According to HSE06, the (10-10) surface of Mg5Y (R32) (4.8 Å film) has a work function of 3.57 eV.
At the PBEsol level, the (110) surface of Zr4FeGa (P4/mcc) (13.7 Å film) shows a work function of 3.23 eV.
At the AM05 level, the orthorhombic LaSnZr2 (0 0 1) surface (Cmcm) (8.8 Å thick film) shows a work function of 2.57 eV.
At the mBEEF level, the orthorhombic As2SSc3 (0 0 1) surface (Immm) (11.3 Å thick film) shows a work function of 4.12 eV.
At the r²SCAN level, the (100) surface of Ba2Bi (I4/mmm) (10.4 Å film) shows a work function of 2.08 eV.
At the optB88-vdW level, the (001) surface of Nb2Ru (I4/mmm) (14.4 Å film) shows a work function of 4.22 eV.
At the r²SCAN level, the tetragonal AgPt4 (1 1 0) surface (I4/m) (13.3 Å thick film) shows a work function of 5.33 eV.
At the MGGAC level, the orthorhombic AgZn4 (1 1 0) surface (Immm) (9.2 Å thick film) shows a work function of 4.56 eV.
According to HSE06, the tetragonal SSc5Se4 (1 1 0) surface (I4/m) (12.0 Å thick film) has a work function of 2.83 eV.
At the optB88-vdW level, the trigonal CN2NbTa2 (11-20) surface (P3m1) (5.9 Å thick film) shows a work function of 4.05 eV.
According to PBEsol, the (11-20) surface of Au2AgInSb (P3m1) (4.3 Å film) (remark: doubtful) has a work function of 4.43 eV.
According to MS-B86bl, the (10-10) surface of Pd2AgSn2 (P-3m1) (7.8 Å film) has a work function of 4.28 eV.